Computed values

rhombohedral molybdenum disulfide, Al_{i} center by DD-RSH-CAM (remark: a lower state may be missing; a less sure level; may be too deep; this method missed its lab check) => ε(+1/0) − E_v 1.30 eV, E_c − ε(+1/0) 0.08 eV
the reaction TiCpCl3(g) + 2 SiCl4(g) + 8 H2(g) → TiSi2(s) + 5/2 C2H4(g) + 11 HCl(g) by rev-vdW-DF2 (remark: this method missed its lab check, putting depositions too far uphill) => reaction energy without zero-point or thermal corrections 8.98 eV, reaction free energy at 200 °C with each gas at 1 bar 6.95 eV, reaction free energy at 300 °C with each gas at 1 bar 6.45 eV, reaction free energy at 400 °C with each gas at 1 bar 5.98 eV
bare InN(11-20), reaction Zn (adatom) + In (top layer) → Zn (top layer) + In (adatom) (an adatom's exchange into the top layer), 1.40 nm² simulation cell by transition-state theory on HSE06-D3(BJ)//r2SCAN+rVV10 (remark: not checked against measurements) => log10(k/s⁻¹) at 400 °C 2.7, log10(k/s⁻¹) at 550 °C 4.5, log10(k/s⁻¹) at 700 °C 5.7
Si-N bond-breaking reaction in wet etching of silicon nitride (modeled as a Si(NHSiH3)2(OH)-NHSiH3 cluster) by aqueous HF2⁻ with NH4⁺, 3 additional explicit water molecules, 1 M preassociated etchant, associative pathway by PBE0-D3(BJ)/SMD//B3LYP-D4 (remark: this method missed its lab check; ωB97M-V's Si-N barriers are far below those from measured etch rates) => Gibbs energy of activation at 25 °C taken as the largest increase from the reactants or any preceding minimum 59.4 kJ/mol, common logarithm of the transition-state theory (TST) rate per bond per second with 1 molar pre-associated etchant at 25 °C 2.4
gas-phase dissociative electron attachment e⁻ + MePO3H2 → CH2P(O)(OH)2⁻ + H, parent molecule: methylphosphonic acid by r2SCAN-D4//ωB97X-D3(BJ) (remark: not checked against measurements) => thermodynamic threshold energy at 0 K 2.54 eV
gas-phase reaction SiMe2(NMe2)2 + H2O → SiMe(NMe2)2(OH) + CH4 by r2SCAN-D4//PBE0-D3(BJ) (remark: not checked against measurements; the barrier from the reactants' complex may be much higher) => ΔH‡ (298 K), one step, relative to separated reactants 169.9 kJ/mol
the gas-phase dissociation Sn(NMe2)4⁺ → Sn(NMe2)3⁺ + NMe2 by ωB97M-V//ωB97X-D3(BJ) (remark: not checked against measurements) => dissociation energy at 0 K 1.63 eV
Ni + Ba system (two neutral atoms in free space), lowest-energy state found, with respect to the isolated atoms by scalar-relativistic r2SCAN (remark: not checked against measurements) => interaction potential at an internuclear distance of 1.3 Å 32.77 eV, interaction potential at an internuclear distance of 1.4 Å 19.30 eV, interaction potential at an internuclear distance of 1.5 Å 10.73 eV, interaction potential at an internuclear distance of 1.6 Å 5.293 eV, interaction potential at an internuclear distance of 1.8 Å -0.154 eV, interaction potential at an internuclear distance of 2 Å -2.040 eV
copper (Fm-3m, cubic), isolated [110] nanowire with a diameter of 1.02 nm, made, 18 atoms per period by r2SCAN => proportion of bulk bonds up to 3.03 Å long missing from the unrelaxed as-cut structure 22 %, proportion of under-coordinated atoms in the unrelaxed, as-cut geometry 67 %
clean Rh(111) surface, Si atom (bonded to 4 O) of intact adsorbed Si(OEt)4, θ = 1.01 nm⁻² by PBEsol ΔSCF on r2SCAN+rVV10 geometries (remark: its lab check passed, but had no case like this; the hole is probably overscreened in this small cell) => Si 2p3/2 core-level binding energy relative to E_F (calibrated against one experimental peak) 102.91 eV
absorbed moisture (a single H2O, molecular or as two -OH groups) in InGaZnO4 quenched to the amorphous state at 3 K/ps, at a site beside a void where it rests at charge 0 as two hydroxyls, with O bonded to In at 2.18 Å, In at 2.31 Å, Zn at 2.38 Å, and O bonded to Zn at 2.05 Å, In at 2.12 Å, In at 2.38 Å, Fermi level at the conduction band minimum, against water vapour by HSE06 (remark: a learned potential made the glass; not checked against measurements, and a related check on crystals missed; without dispersion; one site in one model) => energy required to form the defect in charge state 0 -0.38 eV
elementary step HCOOH* → CHOH* + O* on F-covered Mo(110) with 10.7 preadsorbed F atoms per nm², periodic surface cell of 1.12 square nanometres by RPBE//rev-vdW-DF2 (remark: the layer has a lower arrangement that the search missed; the layer rearranges into a higher form than its reference, and a lower one may exist; the barrier may be far too high, as the top wasn't joined to the reactant; any barrier to entering the layer is left out; no saddle, as the path falls straight to the products) => E_a,app along the proposed path (gas-phase reactant as reference) 0.07 eV
TiN(111) with a complete O monolayer at the would-be N positions and 1/3 ML of H bound to O, surface O atom (bonded to H and 3 Ti; level with the adsorbate-free surface's top heavy atom) beside adsorbed atomic H, θ = 1.08 nm⁻² by r2SCAN on r2SCAN+rVV10 geometries (remark: an idealized termination; at best metastable, as a reacted form is lower) => Bader effective charge of oxygen in the ground state -1.36 e, Q_Bader of O (final state, incl. core-hole charge) -0.92 e
cyclo[CH(CH2CH3)CH2CH2CH2CH2]* on Ru/Si-terminated CsCl-type RuSi(110) by detailed balance with unit sticking on rev-vdW-DF2 (remark: this method missed its lab check on binding energies) => log10 k_des (s⁻¹) at 200 °C 9.3, log10 k_des (s⁻¹) at 300 °C 10.7, log10 k_des (s⁻¹) at 400 °C 11.7
perovskite phase of LaAlO3, Imma-symmetry film with -2% equibiaxial strain in the (110) plane by HSE06 on r2SCAN+rVV10 geometries (remark: not checked against measurements) => calculated band gap E_g 5.0 eV
Si0.5Ge0.5(100)-(2×1), with one H on each dimer atom, after replacing 4.9 H per nm² by Cl, 1.23 nm² cell by r2SCAN+rVV10 (remark: one random arrangement of the alloy; this method missed its lab check on level shifts) => modification-induced vacuum level shift, measured against the potential deep inside the slab 1.04 eV
W (Im-3m), interstitial C by RPBE (remark: not checked against measurements) => site energy of C relative to its most favourable site, E_f − E_f,min 0.00 eV
amorphous In-Ga-Zn oxide (In:Ga:Zn = 2:1:3), O atom (bonded to 1 In and 3 Zn at 1.99 to 2.16 Å), defect-free, quenched sample 1 by r2SCAN (remark: such values missed their lab check; a learned potential made the glass) => ¹⁷O quadrupole coupling constant (C_Q) -2.61 MHz, η (EFG) 0.60
the reaction Al(CH3CH(CH3)O)Cl2* → Al(CH3CH(CH3)O)Cl* + Cl* on Al-terminated γ-TiAl(110) by optB88-vdW//rev-vdW-DF2 (remark: the same calculation in rev-vdW-DF2 missed its lab check; the top lies below the separated reactants or products) => activation energy (E_a) relative to the adsorbed reactant state 0.29 eV, transition-state energy referenced to the vapour-phase reactant -2.38 eV
reaction Sc(Cp)* → Sc(cyclo[CCHCHCHCH])* + H* on Al/Sc-terminated Al3Sc(111) by r2SCAN+rVV10//rev-vdW-DF2 (remark: this method puts whole depositions too far uphill) => ΔE of reaction with adsorbates at infinite separation 0.14 eV
amorphous Al2O3 with 7.2 OH per nm², MoO2Cl2 adsorbed on a full inhibitor layer of butanoic acid (bound by nPrCOOH + OH* → C4H7O2* + H2O; 4.5 per nm²), 1.11 nm² cell, gas at 10 Pa by transition-state theory on HSE06-D3(BJ)//r2SCAN+rVV10 (remark: not checked against measurements; one patch of a glass that a learned potential made; the slab has a lower form; with estimated vibrations) => log10(equilibrium coverage) of the molecularly adsorbed species at 400 °C, as a fraction of sites and with reactions neglected -9.3
one Ta atom on free-standing monolayer h-BN with a 21.8° tilt boundary of pentagons and heptagons, with N-N bonds, where it lands from below by r2SCAN+rVV10 (remark: this method missed its lab check) => z (mid-plane of the sheet = 0) -2.00 Å
α-cristobalite SiO2(101) with 4.9 single silanols per nm², Si atom (in H2ISi; bonded to 2 H and I, and to O of the surface) of the adsorbed product of the step O-H* + SiH2I2 → O-SiH2I* + HI, coverage 0.61 per nm² by r2SCAN on r2SCAN+rVV10 geometries (remark: the product may have lower forms) => Bader effective charge of silicon in the ground state 2.69 e, Q_Bader of Si (final state, incl. core-hole charge) 1.91 e, change in adsorbate Bader electron population from the ground state to the core-hole state (overestimates electron transfer) 0.23
hydrogen transfer from adsorbed CH3CC to the Si-terminated (10-11) surface of hexagonal MoSi2 to form adsorbed CH2CC by optB88-vdW//rev-vdW-DF2 (remark: not checked against measurements) => ΔE of reaction with adsorbates at infinite separation 0.64 eV
chlorinated (-111) facet of m-HfO2 carrying 9.2 Cl per square nanometre, reaction Hf* + 4 Cl* + 4 HI(g) → Hf vacancy + HfI4(g) + 4 HCl(g) at a top Hf atom (originally bonded to 4 O and 3 Cl), in-plane supercell area: 1.31 nm2 by r2SCAN+rVV10 (remark: this method missed its lab check on which materials etch; includes the strain of a crowded layer; may include a rearrangement of the surface) => net reaction energy per atom removed 2.06 eV
gaseous RuCp(allyl)(CO) by ωB97M-V//PBE0-D3(BJ) => ground-state 2S+1 1
gaseous InCl2(NiPr2), name: dichloro(diisopropylamido)indium by ωB97M-V//ωB97X-D3(BJ) => N 2p weight in the hole orbital created by vertical ionization 72 %, C 2p weight in the hole orbital created by vertical ionization 12 %, H 1s weight in the hole orbital created by vertical ionization 4 %, RMS radius of the vertically ionized orbital 1.6 Å
polar Pca2₁ phase of Hf0.5Zr0.5O2 with 6.25 cat.% Ge, (001)-oriented film at -2% epitaxial strain, biaxial, one Hf15Zr15Ge2O64 special quasirandom structure, uniform switching through the Pbcm phase, oxygen ions passing through the cation planes by r2SCAN+rVV10 (remark: not checked against measurements) => polarisation switching barrier 135.2 meV per formula unit, total energy change on polarization reversal with the dopant configuration frozen 2.1 meV per formula unit, half of the polarisation reversal 2P_s along the c-axis 74.1 μC/cm²
cadmoselite (cadmium selenide), Zr_{Cd} center by r2SCAN+rVV10 => net atomic charge of Zr from Bader analysis, defect charge state +2 2.02 e
indium phosphide (P63mc, hexagonal), I_1 stacking fault on (0001), repeat distance 51 Å by HSE06 on r2SCAN geometries (remark: a shift away from the gap comes only from the repetition) => calculated decrease in band gap 0.005 eV, ΔE_v relative to the perfect crystal -0.002 eV, E_CBM − E_CBM(perfect crystal) -0.008 eV
Lu + Pt system (two neutral atoms in free space), lowest-energy state found, with respect to the isolated atoms by scalar-relativistic CCSD(T) (remark: not checked against measurements) => interaction potential at an internuclear distance of 0.9 Å 465.0 eV, interaction potential at an internuclear distance of 1 Å 276.4 eV
bare copper(111) versus amorphous HfO2, OH coverage 6.7 nm⁻², initial uptake of tetrakis(tert-butoxo)hafnium after the inhibitor butanethiol (100 Pa; a layer with a one-molecule gap in each cell wherever it stays), precursor gas at 10 Pa by transition-state theory on optB88-vdW//r2SCAN+rVV10 (no better than guessing on published processes) (remark: r2SCAN+rVV10 missed its lab check on sticking probabilities; first steps on ideal surfaces, not a film's selectivity; one patch of a glass that a learned potential made; this approach missed its lab check on selectivity; uptake on Cu(111) may be too high; uptake on HfO2 is rough) => log10 of the ratio of the uptake rate on Cu(111) to that on HfO2 at 150 °C -22.3, log10 of the ratio of the uptake rate on Cu(111) to that on HfO2 at 250 °C -19.0